Within r2SCAN meta-GGA, tetragonal MgCuAu6 in No. 123 is found to have an interband part of Im ε(ω) at a photon energy of 3 eV of 10 and an interband part of Im ε(ω) at a photon energy of 5 eV of 4.6. Within r2SCAN meta-GGA, monoclinic Ca2RhGa2 in No. 12 is found to have an interband part of Im ε(ω) at a photon energy of 0.5 eV of 69, an interband part of Im ε(ω) at a photon energy of 0.75 eV of 38, an interband part of Im ε(ω) at a photon energy of 1 eV of 29, an interband part of Im ε(ω) at a photon energy of 1.25 eV of 25, an interband part of Im ε(ω) at a photon energy of 1.5 eV of 24 and an interband part of Im ε(ω) at a photon energy of 2 eV of 16.